DFT results

Crystal; Space group; Theory; Remark; Result
BaZrAl8; C2/m; MACE-MPA-0 (machine-learned potential); -; "shear modulus (Hill average) 27.03 GPa; Young's modulus (Hill average) 71.11 GPa; Poisson's ratio (Hill average) 0.315; longitudinal speed of sound in a polycrystal 5.311 km/s; transverse speed of sound in a polycrystal 2.757 km/s; elastic Debye temperature 334.3 K"
Ga2AlSb3; P3m1, trigonal; PBEsol+D3(BJ); -; "shear modulus (Hill average) 31.64 GPa; Young's modulus (Hill average) 80.10 GPa; elastic constant C11 104.8 GPa; elastic constant C12 36.30 GPa; elastic constant C13 29.83 GPa"
Ba2PVO6; P4/mmm, tetragonal; PET-OMat-S (machine-learned potential); -; "shear modulus (Hill average) 79.26 GPa; Young's modulus (Hill average) 194.9 GPa; elastic constant C11 222.9 GPa; elastic constant C12 88.30 GPa; elastic constant C13 79.00 GPa; elastic constant C33 159.4 GPa"
ZrSiC2; R3m, rhombohedral; PET-MAD-S 1.6+D3(BJ) (machine-learned potential); doubtful: the cell is unstable against strain in DFT; "shear modulus (Hill average) 59.37 GPa; Young's modulus (Hill average) 158.4 GPa; elastic constant C11 278.1 GPa; elastic constant C12 74.48 GPa; elastic constant C13 96.53 GPa; elastic constant C33 352.4 GPa"